{"formula": "CdZnSSe", "sg": "P3m1", "case": "+1.5% biaxial strain in the (0001) plane", "xc": "r²SCAN", "lattice strain Δd/d0 of the (0001) planes [%]": -1.106}
{"formula": "B2 TiAl", "sg": "Pm-3m", "xc": "TPSS", "remark": "doubtful: it includes the strain energy of another functional's geometry", "structural energy difference relative to the P3m1 form [meV per atom]": -183.8}